DFT results

According to r2SCAN+rVV10, TaTiFe4 (F-43m) (remark: doubtful) has a density of states within about 0.2 eV of the Fermi level of 0.695 states/eV per atom, a spin polarisation near the Fermi level of -13.09 % and a largest spin moment on one atom of 2.361 μB.

According to BEEF-vdW, CGe3HfPbSi2 (#8) has a density of states within about 0.2 eV of the Fermi level of 0.203 states/eV per atom.

At the DFT (LDA) level, In3S3Sb (#8) shows a density of states within about 0.2 eV of the Fermi level of 0.037 states/eV per atom.

At the DFT (PBEsol) level, MnCo5P (P4/mmm) shows a density of states within about 0.2 eV of the Fermi level of 1.038 states/eV per atom, a spin polarisation near the Fermi level of 27.56 % and a largest spin moment on one atom of 1.366 μB.

According to rVV10, BiNi5Te2 (#139) has a density of states within about 0.2 eV of the Fermi level of 0.814 states/eV per atom, a shear modulus (Hill average) of 19.98 GPa, a Young's modulus (Hill average) of 52.59 GPa, an elastic constant C11 of 91.85 GPa, an elastic constant C12 of 19.94 GPa and an elastic constant C13 of 35.68 GPa.

According to DFT (PBEsol), Au2GeSnTe4 (#42) (on the lattice of Ag2SnGeTe4) has a density of states within about 0.2 eV of the Fermi level of 0.200 states/eV per atom.

At the r2SCAN+rVV10 level, Co4NiPd3 (#21) shows a density of states within about 0.2 eV of the Fermi level of 0.742 states/eV per atom, a spin polarisation near the Fermi level of -67.62 % and a largest spin moment on one atom of 2.117 μB.

According to MS-PBEl, Br2I2MoO (#12) (+1.5% biaxial strain in the (001) plane) has a density of states within about 0.2 eV of the Fermi level of 0.242 states/eV per atom.

At the MS-PBEl level, β-TiBr3 (P63/mcm) (at 2 GPa) (remark: doubtful: the k-mesh, or the interpolation on it, may be too coarse) shows a density of states within about 0.2 eV of the Fermi level of 0.497 states/eV per atom, a spin polarisation near the Fermi level of 45.96 % and a largest spin moment on one atom of 0.143 μB.

At the DFT (PBEsol) level, Al2As2InP (#71) shows a density of states within about 0.2 eV of the Fermi level of 0.372 states/eV per atom, a shear modulus (Hill average) of 41.63 GPa, a Young's modulus (Hill average) of 107.9 GPa, a Poisson's ratio (Hill average) of 0.296, a longitudinal speed of sound in a polycrystal of 5.283 km/s and a transverse speed of sound in a polycrystal of 2.843 km/s.

According to DFT (r2SCAN), CuSn (#191) has a density of states within about 0.2 eV of the Fermi level of 0.388 states/eV per atom, a Drude plasma energy (mean over directions) of 6.274 eV, a Drude plasma energy (in the basal plane) of 6.305 eV, a Drude plasma energy (along c) of 6.211 eV, a resistivity times mean free path, ρλ (mean over directions) of 11.86 10⁻¹⁶ Ω m² and a resistivity times mean free path, ρλ (in the basal plane) of 11.71 10⁻¹⁶ Ω m².

At the DFT (r2SCAN) level, CdIr2Sn2 (#164) (+2% biaxial strain in the (0001) plane) shows a density of states within about 0.2 eV of the Fermi level of 0.442 states/eV per atom and a mean in-plane stress, positive in tension of 3.733 GPa.

According to MS-PBEl, Hf2TiVN (P4/mmm) (on the lattice of Hf2TiTaN) has a density of states within about 0.2 eV of the Fermi level of 0.823 states/eV per atom and a largest spin moment on one atom of 0.001 μB.

At the HISS level, Fe6GaGe (#123) shows a density of states within about 0.2 eV of the Fermi level of 0.297 states/eV per atom, a spin polarisation near the Fermi level of -26.80 % and a largest spin moment on one atom of 3.270 μB.

According to WC, IrSb (P63/mmc) (+1.2% uniaxial strain along [1-100]) has a density of states within about 0.2 eV of the Fermi level of 0.493 states/eV per atom and a mean Fermi velocity of 7.227 10⁵ m/s.

According to r2SCAN-L, Cu2GaPt (#123) has a density of states within about 0.2 eV of the Fermi level of 0.419 states/eV per atom and a mean Fermi velocity of 6.492 10⁵ m/s.

At the DFT (PBEsol) level, Au4Sc3Ti (#123) (on the lattice of Sc3TiIr4) shows a density of states within about 0.2 eV of the Fermi level of 0.890 states/eV per atom.

According to DFT (PBEsol), CSiTi2 MAX phase (+0.5% biaxial strain in the (0001) plane) (remark: doubtful) has a density of states within about 0.2 eV of the Fermi level of 0.374 states/eV per atom.

According to r2SCAN+SOC, AuAg4 (I4/m) (at 2.5 GPa) has a density of states within about 0.2 eV of the Fermi level of 0.249 states/eV per atom.

According to SG4, Ga3La4Ni (#25) has a density of states within about 0.2 eV of the Fermi level of 0.997 states/eV per atom.

At the WC level, MgNbCuNi (F-43m) shows a density of states within about 0.2 eV of the Fermi level of 0.469 states/eV per atom and a mean Fermi velocity of 2.754 10⁵ m/s.

According to DFT (r2SCAN), Zr3Ti3Ga2P (P-62m) has a density of states within about 0.2 eV of the Fermi level of 0.655 states/eV per atom.

At the WC level, PdPtZr2 (#38) shows a density of states within about 0.2 eV of the Fermi level of 0.543 states/eV per atom and a mean Fermi velocity of 3.576 10⁵ m/s.

At the HSE12s level, Ta2V3W (R-3m) shows a density of states within about 0.2 eV of the Fermi level of 0.268 states/eV per atom.

At the rVV10 level, rock-salt hafnium(IV) carbide (#225) (+1.5% uniaxial strain along [110]) shows a density of states within about 0.2 eV of the Fermi level of 0.143 states/eV per atom, a Drude plasma energy (mean over directions) of 3.507 eV, a resistivity times mean free path, ρλ (mean over directions) of 27.40 10⁻¹⁶ Ω m², an energy relative to the unstrained cell of 3.595 meV/atom and a uniaxial stress, positive in tension of 6.086 GPa.

At the rVV10 level, Hf2Te6Ti (#164) (+2% biaxial strain in the (0001) plane, other dimensions held) shows a density of states within about 0.2 eV of the Fermi level of 0.393 states/eV per atom and a mean in-plane stress, positive in tension of 1.788 GPa.

According to rev-vdW-DF2, Ru2V (#71) has a density of states within about 0.2 eV of the Fermi level of 1.382 states/eV per atom and a mean Fermi velocity of 3.303 10⁵ m/s.

According to optB86b-vdW, Bi2In2Sn (#12) (-1% biaxial strain in the (100) plane) (remark: doubtful) has a density of states within about 0.2 eV of the Fermi level of 0.466 states/eV per atom.

According to MS-PBEl, Al2ZnZr (#123) has a density of states within about 0.2 eV of the Fermi level of 0.251 states/eV per atom.

According to DFT (r2SCAN), AlGeZr (#189) has a density of states within about 0.2 eV of the Fermi level of 0.613 states/eV per atom.

At the r2SCAN+rVV10 level, PtS2SnTe2 (#156) (remark: doubtful: it relaxed to a cell whose proportions differ from the given one's by over 8%) shows a density of states within about 0.2 eV of the Fermi level of 0.233 states/eV per atom.

At the hybrid DFT (HSE06) level, ReB2 (rhenium diboride) (#166) (+1.6% biaxial strain in the (10-10) plane) shows a density of states within about 0.2 eV of the Fermi level of 0.226 states/eV per atom, an energy relative to the unstrained cell of 10.30 meV/atom and a mean in-plane stress, positive in tension of 11.27 GPa.